DFT results

Q: What does DFT-HSE06 give for the carbon interstitial (C_i) in the vicinity of the SiO₂–4H-SiC(112̄0) interface (depth 6.3 Å on the 4H-SiC side of interface 2, 1-C/2-Si bonded at q = +2, 1-C/3-Si bonded at q = -2) (remark: one site in one model)?
A: The net spin moment of the cell at charge 0 is 2 μB, the length of the shortest bond formed by the C atom, with C, in the 0 charge state is 1.359 Å, the intrinsic atomic orbital (IAO) partial charge of C in charge state 0 is -0.64 e and the Hirshfeld spin population of the most spin-polarized atom, C, charge state 0 is 0.54 μB.